Simulation summary

Task: estimate the r²SCAN+rVV10 result for a Zr atom (bonded to 4 Cl, and to N and 2 Ta of the surface) of intact adsorbed ZrCl4 on bare cubic TaN(100), distorted (coverage 0.65 per nm²) (remark: the thin slab distorts; the surface is metastable, as it has a lower form).
Answer: minimum Zr–Cl bond length 2.51 Å, longest Zr–Cl bond length 2.56 Å, adsorbate–surface Zr–N bond length 2.17 Å, shortest adsorbate–surface Zr–Ta distance 2.90 Å, longest Zr–Ta bond length to the surface 2.91 Å and perpendicular height above the outermost heavy atom of the adsorbate-free substrate 1.6 Å

Task: estimate the r²SCAN+rVV10 result for a Zr atom (in Cl3Zr; bonded to 3 Cl, and to 2 Si of the surface) of reacted ZrCl4 (split into Cl3Zr (on Si) and Cl (on Si)) on bare Si(111), with adatoms and rest atoms (2×2) (coverage 0.65 per nm²) (remark: the real surface's full reconstruction is left out; other products may be lower).
Answer: minimum Zr–Cl bond length 2.33 Å, longest Zr–Cl bond length 2.41 Å, shortest adsorbate–surface Zr–Si distance 2.74 Å, longest Zr–Si bond length to the surface 2.87 Å and perpendicular height above the outermost heavy atom of the adsorbate-free substrate 1.8 Å

Q: What does r²SCAN+rVV10 give for a Zr atom (bonded to 4 Cl, and to 2 Ge of the surface) of intact adsorbed ZrCl4 on Si0.5Ge0.5(100)-p(2×2) (clean, asymmetric-dimer model) (at a coverage of 0.82/nm²) (remark: one random arrangement of the alloy)?
A: The minimum Zr–Cl bond length is 2.34 Å, the longest Zr–Cl bond length is 2.59 Å, the shortest adsorbate–surface Zr–Ge distance is 2.96 Å, the longest Zr–Ge bond length to the surface is 2.97 Å and the perpendicular height above the outermost heavy atom of the adsorbate-free substrate is 1.9 Å.